DFT results

Formula, Space group, Case, Theory, Remark, Result
hexagonal SiPdGe, "P-62m, hexagonal", -, PBEsol, -, density of electronic states g(E) within roughly 0.2 eV on either side of the Fermi level 0.475 states/eV per atom
hexagonal BaSi2, "P6/mmm, hexagonal", "-3% biaxial strain in the (11-20) plane, other dimensions held", LDA, -, density of electronic states g(E) within roughly 0.2 eV on either side of the Fermi level 0.546 states/eV per atom; average vF 5.527 10⁵ m/s
tetragonal BiAg3Te4, "I4/mmm, tetragonal", on the lattice of In3BiTe4, mBEEF, doubtful, density of electronic states g(E) within roughly 0.2 eV on either side of the Fermi level 0.723 states/eV per atom
hexagonal NiAuO2, "P63/mmc, hexagonal", on the lattice of AuRhO2, HSE12s, -, density of electronic states g(E) within roughly 0.2 eV on either side of the Fermi level 0.357 states/eV per atom; spin polarisation near the Fermi level 58.74 %; maximum site-projected spin moment 1.703 μ_B
orthorhombic AlSc3O, "Pmmm, orthorhombic", -, PBEsol, -, density of electronic states g(E) within roughly 0.2 eV on either side of the Fermi level 0.593 states/eV per atom; shear modulus (VRH average) 51.85 GPa; Hill-averaged Young's modulus 132.1 GPa; direction-averaged ωp 3.438 eV; directionally averaged resistivity–mean free path product 15.68 10⁻¹⁶ Ω m²; ν_VRH 0.274
monoclinic Pd3Hg2, "C2/m, monoclinic", -, HISS, -, density of electronic states g(E) within roughly 0.2 eV on either side of the Fermi level 0.293 states/eV per atom
LuTaC2, R-3m, -, LDA, -, density of electronic states g(E) within roughly 0.2 eV on either side of the Fermi level 0.161 states/eV per atom; average vF 5.344 10⁵ m/s
L12 Pd3Cr, -, -, r²SCAN+rVV10, not the ground state, density of electronic states g(E) within roughly 0.2 eV on either side of the Fermi level 1.341 states/eV per atom; average vF 2.770 10⁵ m/s; spin polarisation near the Fermi level 50.40 %; maximum site-projected spin moment 3.401 μ_B
tetragonal Hf4CN3, "I4/mmm, tetragonal", -, HSE06, -, density of electronic states g(E) within roughly 0.2 eV on either side of the Fermi level 0.211 states/eV per atom
layered MoLiO2, "R-3m, rhombohedral", at 6 GPa, WC, -, density of electronic states g(E) within roughly 0.2 eV on either side of the Fermi level 0.237 states/eV per atom; average vF 6.669 10⁵ m/s
hexagonal AuSrP, "P-6m2, hexagonal", -, PBEsol, -, density of electronic states g(E) within roughly 0.2 eV on either side of the Fermi level 0.286 states/eV per atom; average vF 4.091 10⁵ m/s; shear modulus (VRH average) 37.82 GPa; Hill-averaged Young's modulus 96.85 GPa; elastic stiffness c11 154.8 GPa; elastic stiffness c12 73.74 GPa
tetragonal NiCoLaAs2, "I-4m2, tetragonal", -3% uniaxial strain along [001], PBEsol, -, density of electronic states g(E) within roughly 0.2 eV on either side of the Fermi level 0.849 states/eV per atom; spin polarisation near the Fermi level -38.18 %; maximum site-projected spin moment 0.409 μ_B; strain-induced change in total energy 3.603 meV per atom; axial stress under uniaxial loading (tensile positive) -2.637 GPa